Calculated properties

ordered ZrGe₀.₂₅Si₁.₇₅ in C2 by GGA-PBEsol => electronic DOS in a window of about ±0.4 eV centered on the Fermi energy 0.334 states/eV per atom
PtBe₁₂ in I4/mmm, +1.5% [001] uniaxial strain by GGA-PBEsol => electronic DOS in a window of about ±0.4 eV centered on the Fermi energy 0.152 states/eV per atom